Task: estimate the the Wannier-Mott model (on r2SCAN's masses and permittivity) result for InAsO4 (P2/c).
Answer: calculated binding energy of the exciton associated with the optical gap 0.16 eV